Calculations on KBa2GdTe4 [No. 139] with r²SCAN+rVV10 yield a largest local moment of 7.03 μB, a magnetisation μ0M of 0.00 T and a magnetic energy difference ΔE = E_other − EFM (lowest-energy other order) of -5 meV per magnetic atom.
With evGW0, we obtain for IrTeBr [No. 186] a theoretical band gap Eg of 1.91 eV.
Calculations on α-LiAlH4 [No. 14] with a fit to the RPA's screening (on r²SCAN's bands) yield a screening parameter μ of 1.13 Å⁻¹.
Calculations on MoPd2 [Immm] with r2SCAN yield a magnetic moment of 0.00 μB per atom.
Calculations on Rb [Im-3m] with r2SCAN yield a magnetic moment of 0.00 μB per atom.
Calculations on Mn2AgAsSe [Cm] with r²SCAN+rVV10 yield a magnetic moment of 0.00 μB per atom.
With r2SCAN, we obtain for NaMnAsPO7 [No. 1] a volume per atom of 11.6 Å³ per atom.
Calculations on MnPO4·6H2O [No. 1] with r2SCAN yield an E_f of -1.33 eV per atom.
With r²SCANh, we obtain for AlSiCN [No. 156] a volume per atom of 10.6 Å³ per atom.
Calculations on LiNb3N4 [No. 58] with r2SCAN yield an E_f of -1.33 eV per atom.
Calculations on PdF4 [No. 33] with r2SCAN yield a D_calc of 4.88 g cm⁻³ and an energy of cohesion of 2.88 eV per atom.
Calculations on EuHCl [No. 166] with PBE yield a D_calc of 4.18 g cm⁻³, an energy above the convex hull of competing phases of 76 meV atom⁻¹, an energy of cohesion of 3.34 eV per atom and an electronic density of states at the Fermi level N(EF) of 0.43 per eV per atom.
With r2SCAN, we obtain for Y5NiGaPb [No. 69] a D_calc of 6.20 g cm⁻³, an energy above the convex hull of competing phases of 21 meV atom⁻¹, an energy of cohesion of 4.40 eV per atom and an electronic density of states at the Fermi level N(EF) of 0.80 per eV per atom.
With r²SCAN+U, we obtain for Tl3NiF5 [No. 123] a largest local moment of 1.74 μB, a magnetisation μ0M of 0.00 T and a magnetic energy difference ΔE = E_other − EFM (lowest-energy other order) of -47 meV per magnetic atom.
With r²SCAN+rVV10, we obtain for SrHgF4 [No. 141] a magnetic moment of 0.00 μB per atom.
With r²SCAN+U, we obtain for NaMn2FeO4 [No. 121] a D_calc of 3.97 g cm⁻³ and an energy above the convex hull of competing phases of 16 meV atom⁻¹.